{"formula": "Al2TaNbO8", "sg": "Immm", "xc": "HSE06 hybrid DFT", "remark": "doubtful: it includes the strain energy of another functional's geometry", "energy of mixing from AlNbO4 and AlTaO4 in the Cmmm structure [meV/atom]": 0.238}